Computed values

Formula, System, Functional, "Ir 4f7/2 core-level binding energy (CLBE, Fermi-level reference, aligned to one measured peak) [eV]", Ir 4f7/2 BE shift from the substrate signal [eV], Initial-state contribution to the Ir 4f7/2 core-level shift relative to the substrate peak [eV], Ir 4f7/2 core-level shift from the substrate line (final-state part only) [eV]
bare Ir(111), "surface Ir atom (bonded to 9 Ir, and to C of the adsorbate; 0.2 Å above the adsorbate-free surface's top heavy atom) beside intact adsorbed CO, coverage 0.98 per nm²", r2SCAN ΔSCF on r2SCAN+rVV10 geometries, 61.08, 0.27, -0.07, 0.34